Simulation summary

Q: What does r2SCAN meta-GGA give for Y(HCO2)3 (space group R3m)?
A: The vibrational Helmholtz energy A_vib at 50 K is 157 meV/atom, the vibrational Helmholtz energy A_vib at 100 K is 156 meV/atom, the vibrational Helmholtz energy A_vib at 200 K is 149 meV/atom, the vibrational Helmholtz energy A_vib at 298 K is 136 meV/atom, the vibrational Helmholtz energy A_vib at 600 K is 72 meV/atom and the vibrational Helmholtz energy A_vib at 1000 K is -55 meV/atom.

Task: estimate the r2SCAN+U result for MgFe3Cr8O16 (space group P-4m2).
Answer: vibrational Helmholtz energy A_vib at 50 K 75 meV/atom, vibrational Helmholtz energy A_vib at 100 K 74 meV/atom, vibrational Helmholtz energy A_vib at 200 K 68 meV/atom, vibrational Helmholtz energy A_vib at 298 K 56 meV/atom, vibrational Helmholtz energy A_vib at 600 K -17 meV/atom and vibrational Helmholtz energy A_vib at 1000 K -167 meV/atom